DFT results

We ran PET-MAD-S 1.6 (machine-learned potential) on HgKLiS2 in I-4m2, #119 and found that its lowest optical phonon at the zone centre (negative if imaginary) is 52.49 cm⁻¹. We ran PBEsol on CdSb2 in I4122, #98 (under biaxial strain of -1.5% in the (110) plane) and found that its volume is 30.0 Å³ per atom.